Calculated properties

At the HSEsol level, monoclinic Zn2SnSe3S in No. 8 (remark: doubtful: it includes the strain energy of another functional's geometry) shows an energy of mixing from Zn2SnSe4 and Zn2SnS4 in the P-42m structure of 3.580 meV/atom.